CaMnAl<sub>2</sub>O<sub>6</sub> (space group P2<sub>1</sub>/c) by r²SCAN+U+rVV10 (remark: the magnetic order is undecided) → largest site-resolved magnetic moment 2.61 Bohr magnetons, μ<sub>0M</sub> 0.00 T, min(E<sub>non</sub>-FM) − E<sub>FM</sub> -1 meV per magnetic atom
CrPoI (space group C2/m) by r²SCAN+rVV10 → largest site-resolved magnetic moment 3.40 Bohr magnetons, μ<sub>0M</sub> 0.00 T, min(E<sub>non</sub>-FM) − E<sub>FM</sub> -21 meV per magnetic atom